Computed values

* melt-quenched amorphous InGaZnO4 (quench rate 270 K/ps), In atom (bonded to 5 O; 3.99 Å from the defect) at interstitial H (charge -1; as H on metal; nearest metals In at 1.8 Å, Zn at 2.0 Å, Zn at 2.5 Å, Ga at 3.2 Å and Zn at 3.2 Å): LAK on r2SCAN geometries (remark: such values missed their lab check, which had only other elements; a learned potential made the glass; usually not the lowest form at this charge; includes a lasting rearrangement of the glass) C_Q(¹¹⁵In) -124 MHz